DFT results

| Compound | Symmetry | Theory | Remark | Result |
|---|---|---|---|---|
| ordered In0.75Al0.25As | R3m | DFT (LDA) | without LO-TO splitting | top zone-centre optical mode 357 cm-1 |
| TiTa2C2 | Immm | DFT-r2SCAN | - | DOS within ~0.2 eV of E_F 0.441 states/eV per atom |
| CsRb3Ni2O4 | Amm2 | Hartree-Fock | - | magnetic moment 0.40 μB/atom |
| Mg2Mn5STe6 | R3m | DFT-PBEsol | not the ground state | magnetic moment 1.76 μB/atom |